At the GGA-PBEsol level, a neutral O vacancy in RbLuO2 (P63/mmc) (32-atom cell, from the pure elements) shows a formation energy of 6.63 eV.